Simulation summary

Formula, Symmetry, System, Functional, Result
CoAuCuIn, F-43m, "(110) in-plane biaxial strain of -3.6%, no out-of-plane cell relaxation", DFT-PBE, electronic density of states near the Fermi level (within about 0.2 eV) 0.620 states/eV per atom; average Fermi velocity 4.869 10⁵ m/s; electron spin polarization in an energy window around E_F -11.92 %; maximum site-projected spin moment 0.249 Bohr magnetons
CoNiSi4, R-3m, +2% strain applied along the [11-20] axis, GFN1-xTB (tight binding), total energy per atom referenced to zero strain 1.681 meV atom⁻¹; longitudinal stress in uniaxial tension (+) or compression (−) 1.906 GPa